DFT results

r²SCAN+SOC gives the V_{Ti}⁰ defect in trigonal TiSi₄TaC₆ (No. 156) (simulation box of 48 atoms) a near-Fermi-level density of states (DOS, window half-width ≈ 0.4 eV) of 0.214 states/eV per atom.

r2SCAN gives As substituting for Bi in K4ZnBi2 (C2221) (1 in 8) a lattice parameter a of 6.223 Å, a lattice constant b of 10.53 Å, a cell parameter along the c axis of 17.18 Å, a mean dopant–nearest-neighbour distance of 2.281 Å and a volume change per atom of -2.125 %.

r2SCAN gives the Cᵢ⁰ defect in monoclinic Zr₂Ta₂MoC₅ (No. 12) (simulation box of 30 atoms) a near-Fermi-level density of states (DOS, window half-width ≈ 0.4 eV) of 0.308 states/eV per atom.

BLYP gives Mg2PdAl (P63/mmc) a near-Fermi-level density of states (DOS, window half-width ≈ 0.2 eV) of 0.323 states/eV per atom.

LDA predicts that the monoclinic Pb₂Sn₂HgS₅ (010) surface (No. 8) (8.3 Å thick layer) has a conduction band minimum below the vacuum level of 3.51 eV.

MACE-MPA-0 (machine-learned potential) predicts that the V_{Ge}⁰ defect (site 1 of 5) in triclinic Ge₅Si₇C₄ (No. 1) (32-atom host supercell, chemical potentials taken from the elemental phases) (remark: doubtful: a label or description may not fit the structure that was computed) has a defect formation energy of -0.31 eV.

r²SCAN+D3(BJ) gives the monoclinic Al₆P₅Sb (100) surface (No. 5) (5.9 Å thick layer) a surface energy of 1.20 J m-2.

r²SCAN+D3(BJ) predicts that monoclinic ZrV₂Te₆ (No. 12) has a volume of 27.3 Å3/atom.

Experiment gives Li2MgSnSe4 (orthorhombic) a density of 3.867 g/cm³ (calculated from X-ray cell). r2SCAN predicts that monoclinic Li₂MgSnSe₄ (No. 7) has a volumetric mass density of 3.798 g/cm^3, an average nearest-neighbor distance of 2.539 Å, a lattice parameter a of 6.792 Å, a lattice constant b of 7.202 Å, a cell parameter along the c axis of 10.82 Å and an interaxial angle β in the conventional cell of 128.7 deg.

r2SCAN predicts that the orthorhombic MoCoGe₄ (110) surface (No. 26) (9.5 Å thick layer) has an average nearest-neighbor distance of 2.458 Å, a film thickness measured between the outermost atomic centers of 8.765 Å and a min. internuclear distance of 2.312 Å.

HSE06 gives the cubic NaCaP (110) surface (No. 216) (19.0 Å thick layer) a theoretical direct band gap of 2.271 eV.

r²SCAN+D3(BJ) predicts that K2CN2 (C2/m) has a volume of 17.5 Å3/atom.